Simulation summary

According to HSE06 hybrid DFT, N on Si's site in beta-Si3N4 (space group P63/m) (charge -2, spin 1/2, about C1 symmetry, nucleus: N with 2 N at 1.42 to 1.43 Å, part of the defect and with the most spin) has an isotropic ¹⁴N hyperfine coupling a of 39.6 MHz, an axial ¹⁴N hyperfine coupling b (A∥ = a + 2b) of 39.6 MHz, a quadrupole coupling eQVzz/h of ¹⁴N of 4.80 MHz, a field-gradient asymmetry η of 0.26, a net spin on the atom (in its Voronoi cell) of 0.658 electrons and a net s spin on the atom (in its PAW sphere) of 0.022 electrons.